{"formula": "Pd₂SrBaP₂", "sg": "P-3m1", "xc": "PET-OMat-S (machine-learned potential)", "bulk modulus [GPa]": 68}
{"formula": "Cu₂LiSbS₄", "sg": "I-42m", "xc": "SevenNet-0 (machine-learned potential)", "bulk modulus [GPa]": 49}
{"formula": "Ca₂Cs₂AsSb", "sg": "P4mm", "xc": "DFT (PBEsol)", "bulk modulus [GPa]": 20}
{"formula": "Sn₂NiBaGe", "sg": "I4mm", "xc": "MACE-MPA-0 (machine-learned potential)", "bulk modulus [GPa]": 59}
{"formula": "Ni₄Pt₃MnFe", "sg": "Imm2", "xc": "MACE-MPA-0 (machine-learned potential)", "bulk modulus [GPa]": 198}
{"formula": "Hf3In", "sg": "Pm-3n", "xc": "PET-OMAD-S (machine-learned potential)", "bulk modulus [GPa]": 105}
{"formula": "InNi₂", "sg": "Fd-3m", "xc": "PET-OMat-S (machine-learned potential)", "bulk modulus [GPa]": 133}
{"formula": "Sc2TiGa", "sg": "P4/mmm", "xc": "DFT (PBEsol)", "bulk modulus [GPa]": 84}